Simulation summary

- monoclinic AlGaO3 (C2/m, No. 12): GGA-PBEsol density 4.858 g/cm³, mean distance to the nearest neighbour 1.847 Å, lattice constant a 12.02 Å, lattice constant b 2.963 Å, lattice constant c 5.728 Å, β of the conventional cell 104.2 °
- 4H-SiC, C_i⁰ defect, 32-atom simulation cell: HSE06 theoretical gap between filled and empty levels 1.168 eV